First-principles data

compound, symmetry, functional, remark, calculated band gap [eV], measured
Nd₃Ga₅SiO₁₄, P3, TASK, 4f levels left out, 5.65, -
CrO3, Ama2, HSE06+D3, -, 3.69, band gap 2.0 eV
Mg₂Al₂S₅, P-3m1, DD-RSH-CAM, -, 3.72, -
Cd₂SnGeP₄, I-4, r²SCANh, -, 1.53, -